Simulation summary

Calculations on Sc2Zn3In3 in Pmmm with PBEsol yield a bulk modulus of 79 GPa.
Calculations on Sc6FeZn5 in #71 with PBEsol yield a bulk modulus of 90 GPa.
Calculations on Ca3Sn in #176 with PBEsol yield a bulk modulus of 27 GPa.
With MACE-MPA-0 (machine-learned potential), we obtain for Ca2LaYAg2Te6 in #12 a bulk modulus of 34 GPa.